crystal & space group & theory & lattice parameter a [Å] & lattice parameter b [Å] & unit cell dimension c [Å] & crystal density [g/cc] & ⟨d$_{NN}$⟩ [Å] & minimum first-shell coordination distance d$_{min}$ of Ta [Å] \\
\hline
Ta$_{4}$Au & Fmmm & DFT (r2SCAN) & 3.432 & 4.557 & 22.78 & 17.17 & 2.836 & 2.832 \\